DFT results

r²SCAN+U predicts that La<sub>8</sub>Cu<sub>7</sub>MnO<sub>24</sub> (space group Pm-3m, cubic) has a maximum magnetic moment on an individual atom of 2.71 μ_B, a net magnetization of 0.05 T, a modulus of the electron spin polarization P(E<sub>F</sub>) of 94 % and a ferromagnetic stabilization energy relative to the lowest competing magnetic order of -10 meV per magnetic atom.
r²SCAN predicts that SnB<sub>2</sub>O<sub>3</sub>F<sub>2</sub> (10-10) (space group P31m, trigonal) has an E<sub>ad</sub> (intact H<sub>2</sub>, r2SCAN) of -0.06 eV.